- single Al adatom on Si(100)-(2×1), with one OH and one H on each dimer, and every OH on the same side of the row: DFT (PBEsol) (remark: the same calculation in r2SCAN+rVV10 missed its lab check on barriers; the adatom is only metastable, as it can react with the surface; the search for paths was incomplete) hopping diffusion barrier in the easiest direction 0.412 eV, hopping diffusion barrier in the second easiest direction 0.826 eV
- amorphous indium gallium zinc oxide with an atomic ratio of In:Ga:Zn = 5:1:6, Zn atom (bonded to 4 O; 2.83 Å from the defect) at an O vacancy holding two H (charge 0; as one H on metal and a hydroxyl; the missing O was bonded to 2 In and 1 Ga; nearest metals Ga at 1.9 Å, In at 2.3 Å, In at 2.5 Å, Zn at 3.2 Å and Zn at 3.8 Å): DFT (r2SCAN) (remark: such values missed their lab check; a learned potential made the glass; it may ionize in a larger cell) quadrupole coupling C_Q of ⁶⁷Zn 26.8 MHz, field-gradient asymmetry η 0.06
- reaction in water in which ClO⁻ oxidizes the Ge-H bond of Ge(SiH$_{3}$)$_{3}$-H (a molecular model of SiGe), 3 extra explicit waters, c(etchant) = 1 mol/L, oxidation in one step: LC-ωPBE-D3(BJ)/SMD//B3LYP-D4 (remark: this method missed its lab check; B3LYP-D4 and ωB97M-V disagree, so the saddle may be misplaced; only the oxidant's O transfer was searched, and its Cl transfer may be much faster; ωB97M-V's barriers for Ge and SiGe are far above those from measured etch rates) Gibbs energy barrier at 25 °C (largest rise from the reactants or any minimum reached first) 135.6 kJ/mol, log10 of the Eyring rate per bond in s⁻¹ (25 °C, 1 mol/L of etchant) -11.0
- amorphous ternary oxide containing gallium and zinc in a mole ratio of 2 to 1, O atom (bonded to 2 Ga and 1 Zn; 3.88 Å from the defect) at interstitial H (charge -1; as a hydroxyl; nearest metals Zn at 2.3 Å, Ga at 2.4 Å, Ga at 2.5 Å, Zn at 2.6 Å and Ga at 3.3 Å): DFT (r2SCAN) (remark: such values missed their lab check; a learned potential made the glass; it may ionize in a larger cell; metals trap two of the electrons; the sign means little, as η is near 1) quadrupole coupling C_Q of ¹⁷O -5.05 MHz, field-gradient asymmetry η 0.98
- ZnF$_{2}$ (110), reaction Zn* + 2 F* + iPrOH(g) → Zn vacancy + ZnF(OiPr)(g) + HF(g) at a top Zn atom (originally bonded to 5 F), surface area of 1.65 nm² per cell: HSE06-D3(BJ)//r²SCAN+rVV10 (remark: r2SCAN+rVV10 missed its lab check on which materials etch) overall reaction energy per atom removed 3.87 eV
- 5-coordinated surface site of GaF$_{3}$ (01$\bar{1}$2), ligand transfer F* + BCl3 → Cl* + BFCl2, which hands Cl to a top Ga atom (originally bonded to 5 F), surface area of 2.01 nm² per cell: RPBE//r²SCAN+rVV10 (remark: not checked against measurements) energy of the most strongly bound state found (relative to the separated reactants) -0.69 eV
- N$_{2}$H$_{4}$ on mono-Cl-terminated Ge(100)-(2×1), both dimer atoms carrying one Cl each, non-dissociative adsorption, θ = 0.78 nm⁻²: RPBE-D3//r²SCAN+rVV10 (remark: not checked against measurements) adsorption energy (negative if bound) -0.46 eV
- dissociation of adsorbed Mo(PF$_{3}$) into adsorbed Mo and adsorbed PF$_{3}$ on Mo/N-terminated β-Mo$_{2}$N(001): r²SCAN+rVV10//rev-vdW-DF2 (remark: this method puts whole depositions too far uphill) reaction energy (each species adsorbed separately) 0.39 eV